DFT results

Q: What does DFT (r2SCAN) give for LiZnCdGaSe4 in I-4 (under biaxial strain of +2.25% in the (110) plane, other dimensions fixed)?
A: The directional harmonic mean hole mass ⟨1/m_h*⟩⁻¹ is 0.402 m0, the E_strain is 8.469 meV/atom and the average in-plane normal stress (+ tensile, − compressive) is 2.321 GPa.

Q: What does DFT (LDA) give for spinel zinc gallate in Fd-3m ([001] axis strained uniaxially by +1.6%) (remark: doubtful)?
A: The directional harmonic mean hole mass ⟨1/m_h*⟩⁻¹ is 1.614 m0.

Task: estimate the DFT (PBEsol) result for MgZn3Se3Te in Imm2.
Answer: directional harmonic mean hole mass ⟨1/m_h*⟩⁻¹ 0.265 m0

Q: What does LAK give for PtN2 in Pa-3 (+0.5% uniaxial strain along [001]) (remark: doubtful)?
A: The directional harmonic mean hole mass ⟨1/m_h*⟩⁻¹ is 0.273 m0.

Task: estimate the hybrid DFT (HSE06) result for double perovskite strontium aluminum niobate (+1.5% biaxial strain parallel to (001)) (remark: doubtful).
Answer: directional harmonic mean hole mass ⟨1/m_h*⟩⁻¹ 1.142 m0

Task: estimate the DFT (r2SCAN) result for Rb2LiAuH6 in I4/mmm.
Answer: directional harmonic mean hole mass ⟨1/m_h*⟩⁻¹ 0.881 m0

Task: estimate the DFT (PBEsol) result for Ba2BiTaO6 in R-3 ([11-20] axis strained uniaxially by -1.6%) (remark: doubtful: the cells may differ in a second way, such as a distortion that only some of them made, so their differences needn't come from the stated change).
Answer: directional harmonic mean hole mass ⟨1/m_h*⟩⁻¹ 0.418 m0, E_strain -0.812 meV/atom and uniaxial normal stress (compression negative) -0.413 GPa

Task: estimate the EV93 result for InGaAl4Bi2Sb4 in Cm.
Answer: directional harmonic mean hole mass ⟨1/m_h*⟩⁻¹ 0.079 m0

Task: estimate the vdW-DF result for In5AlP6 in Pm.
Answer: directional harmonic mean hole mass ⟨1/m_h*⟩⁻¹ 0.202 m0

Q: What does hybrid DFT (HSE06) give for K2CaPbI6 in Fm-3m (remark: doubtful)?
A: The directional harmonic mean hole mass ⟨1/m_h*⟩⁻¹ is 1.082 m0.

Task: estimate the hybrid DFT (HSE06) result for K2LiGaF6 in Fm-3m (10 GPa) (remark: doubtful).
Answer: directional harmonic mean hole mass ⟨1/m_h*⟩⁻¹ 2.279 m0

Q: What does DFT (PBEsol) give for KInC2O6 in R-3 (remark: doubtful)?
A: The directional harmonic mean hole mass ⟨1/m_h*⟩⁻¹ is 3.402 m0.

Task: estimate the AK13 result for Rb2Ag2SnSe4 in C222.
Answer: directional harmonic mean hole mass ⟨1/m_h*⟩⁻¹ 1.175 m0 and median optical transition energy E_med 6.501 eV

Task: estimate the DFT (r2SCAN) result for Lu2SnTe in I-42d.
Answer: directional harmonic mean hole mass ⟨1/m_h*⟩⁻¹ 0.541 m0

Q: What does r2SCAN+D3(BJ) give for W3MoSe6Te2 in Pmm2 (+2.25% [010]/[001] shear strain)?
A: The directional harmonic mean hole mass ⟨1/m_h*⟩⁻¹ is 0.603 m0, the E_strain is 0.604 meV/atom and the τ is 0.372 GPa.

Task: estimate the DFT (LDA) result for Tl3SeO4F in I4/mcm.
Answer: directional harmonic mean hole mass ⟨1/m_h*⟩⁻¹ 0.791 m0

Q: What does TASK give for Sr3NbN3 in Cmcm (lattice parameters set to Ca3NbN3 values) (remark: doubtful)?
A: The directional harmonic mean hole mass ⟨1/m_h*⟩⁻¹ is 1.787 m0.

Q: What does DFT (LDA) give for Na4CsH5 in R-3m?
A: The directional harmonic mean hole mass ⟨1/m_h*⟩⁻¹ is 1.288 m0.

Task: estimate the r2SCAN+rVV10 result for C16H12N2O8PtS4 in P-1 (6 GPa) (remark: doubtful).
Answer: directional harmonic mean hole mass ⟨1/m_h*⟩⁻¹ 6.674 m0

Q: What does DFT (r2SCAN) give for HgMg4Se2Te3 in R3m ([11-20] axis strained uniaxially by -0.8%)?
A: The directional harmonic mean hole mass ⟨1/m_h*⟩⁻¹ is 0.296 m0, the E_strain is 0.269 meV/atom and the uniaxial normal stress (compression negative) is -0.343 GPa.

Q: What does DFT (r2SCAN) give for CuMnO2 in P-1 (+2% biaxial strain in the (001) plane, other dimensions held) (remark: doubtful)?
A: The directional harmonic mean hole mass ⟨1/m_h*⟩⁻¹ is 2.085 m0.

Q: What does mBJ give for CsKNa2Mg4Bi4 in I4mm?
A: The directional harmonic mean hole mass ⟨1/m_h*⟩⁻¹ is 0.515 m0.

Q: What does mBJ give for H6InGaN2F6 in Cm (remark: doubtful)?
A: The directional harmonic mean hole mass ⟨1/m_h*⟩⁻¹ is 5.789 m0.

Q: What does rev-vdW-DF2 give for SnPbSSe in Pm?
A: The directional harmonic mean hole mass ⟨1/m_h*⟩⁻¹ is 0.390 m0.

Q: What does GLLB-SC give for Pb3CdSeTe3 in Cm (+2% biaxial strain parallel to (001))?
A: The directional harmonic mean hole mass ⟨1/m_h*⟩⁻¹ is 0.359 m0.

Q: What does rev-vdW-DF2 give for yttrium oxyiodide in R-3m?
A: The directional harmonic mean hole mass ⟨1/m_h*⟩⁻¹ is 0.694 m0.

Q: What does DFT (PBEsol) give for SrAg2S2 in I41/amd ([100] axis strained uniaxially by -0.75%)?
A: The directional harmonic mean hole mass ⟨1/m_h*⟩⁻¹ is 0.402 m0, the E_strain is 0.287 meV/atom and the uniaxial normal stress (compression negative) is -0.488 GPa.

Task: estimate the EV93 result for CaB2O3F2 in P31m (on the lattice of SrB2O3F2) (remark: doubtful).
Answer: directional harmonic mean hole mass ⟨1/m_h*⟩⁻¹ 1.860 m0

Q: What does hybrid DFT (HSE06) give for K4Ag3AuZr2S8 in C2 ([001] axis strained uniaxially by -0.8%) (remark: doubtful)?
A: The directional harmonic mean hole mass ⟨1/m_h*⟩⁻¹ is 0.747 m0.

Q: What does WC give for rubidium germanium chloride in Cmcm?
A: The directional harmonic mean hole mass ⟨1/m_h*⟩⁻¹ is 0.648 m0.

Task: estimate the hybrid DFT (HSE06) result for Cs4K2SbP in P-6m2 ([0001] axis strained by +2%, remaining dimensions unchanged) (remark: doubtful).
Answer: directional harmonic mean hole mass ⟨1/m_h*⟩⁻¹ 1.452 m0

Q: What does hybrid DFT (HSE06) give for LaHfPO6 in P312 (lattice parameters set to LaHfSbO6 values) (remark: doubtful)?
A: The directional harmonic mean hole mass ⟨1/m_h*⟩⁻¹ is 3.547 m0.